In the lab, unstrained Co2Ge2U (LT, ThCr2Si2 type, I4/mmm) shows a band gap of 0 eV (a metal, no gap).
Q: What does PBEsol give for Co2Ge2U in I4/mmm (+1.6% isotropic strain within the (001) plane)?
A: The theoretical band gap is 0.00 eV.

Q: What does HSE06 give for In3PSb2 in P4/mmm?
A: The volume is 24.5 Å³ per atom.

Experimentally, SiO2 (phase not stated) has a band gap of 9.0 eV (indirect).
Q: What does WC give for high tridymite (silicon dioxide)?
A: The theoretical band gap is 5.65 eV.

Task: estimate the PET-OMat-S (machine-learned potential) result for PtRh4 in R-3m.
Answer: bulk modulus 244 GPa

Task: estimate the PBEsol+DMFT result for AgIr6Ni in P4/mmm.
Answer: largest lasting moment of a d shell in the paramagnet 0.278 μB, largest instantaneous moment of a d shell 1.084 μB and mass enhancement of the quasiparticles 1.117

Task: estimate the r2SCAN+SOC result for MgHf2Pt4Zn in R-3m.
Answer: density of states within about 0.2 eV of the Fermi level 0.461 states/eV per atom

In experiments on unstrained CrSi2 (P6222), the band gap is 0.3 eV (approximate value).
Task: estimate the LC-ωPBE result for C40 chromium disilicide in P6222 (+1.5% isotropic strain within the (0001) plane).
Answer: theoretical band gap 5.85 eV

Task: estimate the r2SCAN+D3(BJ)-ATM result for AgF6S16Sb in C2/c (under 0.5 GPa) (remark: doubtful).
Answer: mean electron effective mass 1.99 electron masses

Task: estimate the OFR2 result for CoMn2Sn in F-43m.
Answer: density of states within about 0.2 eV of the Fermi level 1.200 states/eV per atom, mean Fermi velocity 2.290 10⁵ m/s, spin polarisation near the Fermi level -57.76 % and largest spin moment on one atom 3.198 μB

Task: estimate the PBEsol result for K2NaLiPbO4 in Cm.
Answer: mean electron effective mass 0.40 electron masses

Task: estimate the r2SCAN result for Cu2InTe4Y in P2/m.
Answer: formation energy -0.62 eV per atom

Q: What does PBEsol give for BeHg2SSe2 in Cmc21?
A: The hole mass (harmonic mean over directions) is 0.120 m_e, the shear modulus (Hill average) is 23.04 GPa, the Young's modulus (Hill average) is 61.59 GPa, the Poisson's ratio (Hill average) is 0.337 and the longitudinal speed of sound in a polycrystal is 3.590 km/s.

Q: What does r2SCAN give for LuNiGa2 in Cmcm (remark: doubtful: the average over energy may be far from the value at the Fermi level itself, and can even change the other way)?
A: The density of states within about 0.2 eV of the Fermi level is 0.349 states/eV per atom.

Task: estimate the OFR2 result for Ru13Sn3 in Pm-3m.
Answer: density of states within about 0.4 eV of the Fermi level 1.278 states/eV per atom, spin polarisation near the Fermi level 4.34 % and largest spin moment on one atom 1.706 μB

Q: What does PET-OMAD-S (machine-learned potential) give for Mg2S4SeZn3 in Imm2?
A: The formation energy is -1.01 eV per atom.

Q: What does r2SCAN give for Pb4Mg2Se5Te in P-3m1 (+2.4% biaxial strain in the (11-20) plane)?
A: The mean electron effective mass is 0.28 electron masses.